Calculations on the reaction [C8H17O3P]H* + HfCp(NMe2)3 → [C8H17O3P]Hf(C5H5)(NMe2)2* + HNMe2 (HfCp(NMe2)3 = (cyclopentadienyl)tris(dimethylamido)hafnium) at a full inhibitor layer of octylphosphonic acid (bound by OctPO3H2 + OH* → PC8H18O3* + H2O; 4.1 per nm²) on amorphous SiO2 with 4.1×10¹⁴ OH/cm² (1.45 nm² surface unit cell, gas-phase pressure of 10 Pa) with transition-state theory on optB88-vdW//r2SCAN+rVV10 (remark: not checked against measurements; from a constrained structure, not a true saddle; one patch of a glass that a learned potential made; the slab has a lower form; with estimated vibrations) yield an Arrhenius activation energy Ea with the adsorbed state as initial state, T = 250 °C of 4.82 eV, a log10(k/s⁻¹) from the adsorbed state at 250 °C of -36.2 and a log10 of the reaction probability per surface collision at 250 °C of -47.0.
Calculations on the reaction SiH2(NEt2)2 → SiH(NEt2)2* + H* (SiH2(NEt2)2 = bis(diethylamino)silane) at a full inhibitor layer of butanethiol (bound by BuSH → C4H9S* + ½ H2; 6.1 per nm²), less one molecule per cell, on bare tungsten(110) (1.48 nm² surface unit cell, gas-phase pressure of 10 Pa) with transition-state theory on r2SCAN+rVV10 (remark: not checked against measurements; from a constrained structure, not a true saddle; the inhibitors move aside, over an unknown barrier; the reference layer relaxed to a lower form; the top may be a constrained point on the way into the layer; with estimated vibrations) yield an Arrhenius activation energy Ea with the adsorbed state as initial state, T = 250 °C of 3.13 eV, a base-10 logarithm of the Arrhenius A factor for reaction from the adsorbed precursor state in s⁻¹ at 250 °C of 11.9, a log10(k/s⁻¹) from the adsorbed state at 250 °C of -18.3 and a log10 of the reaction probability per surface collision at 250 °C of -32.4.